First-principles data

Crystal & Space group & Case & Method & Surface formation energy [J/m²] \\
\hline
monoclinic Lu$_2$Hf$_2$O$_7$(132) slab & C2/m, monoclinic & - & r2SCAN & 1.3 \\
orthorhombic Ga$_3$SiCN$_3$(120) slab & Pmn2$_1$, orthorhombic & - & r2SCAN & 2.0 \\
monoclinic Zr$_2$TiSnO$_8$(10-1) slab & P2, monoclinic & - & r2SCAN & 1.9 \\
antiperovskite La$_3$AlN(210) slab & Pm-3m, cubic & - & PBEsol & 1.1 \\
tetragonal Hg$_3$BeS$_4$(001) slab & I-42m, tetragonal & - & r2SCAN+rVV10 & 0.4 \\
monoclinic Ca$_7$Cu$_{16}$MoS$_{16}$(10-1) slab & C2/m, monoclinic & - & r2SCAN & 0.7 \\
W15InB16 & C2 & (111) surface & r2SCAN & 2.1 \\
Nb2NiAs & P21/m & (012) surface, no spin & r2SCAN & 1.8 \\